DFT results

| compound | symmetry | system | functional | remark | surface formation energy [J/m2] | experiment |
|---|---|---|---|---|---|---|
| Au3Cu | Pm-3m | (111) surface, 9.2 Å film | SCAN | doubtful: it includes the strain energy of another functional's geometry | 1.0 | - |
| Ga3PSb2 (100) | Imm2, No. 44 | 4.2 Å film | DFT-LDA | doubtful: it includes the strain energy of another functional's geometry | 0.6 | - |
| VMnB2 (010) | Amm2, No. 38 | 6.0 Å film | MACE-MPA-0 (machine-learned potential) | - | 3.3 | - |
| bct In (001) | - | 4.6 Å film | DFT (PBEsol) | doubtful: it includes the strain energy of another functional's geometry | 0.6 | In (I4/mmm): mean surface energy = 0.674 J/m² (high temperature, near melting point) |
| α-MoSi2 (001) | I4/mmm, No. 139 | 15.7 Å film | DFT (PBE) | - | 2.3 | - |
| WC-type NbN (11-20) | P-6m2, No. 187 | 5.9 Å film | DFT (PBEsol) | - | 3.2 | - |
| CoCu | C2/m | (100) surface, 12.1 Å film | PET-OMat-S (machine-learned potential) | - | 1.8 | - |
| LiCoF4 | P21/c | (010) surface, 7.2 Å film | r2SCAN meta-GGA | not the ground state | 0.6 | - |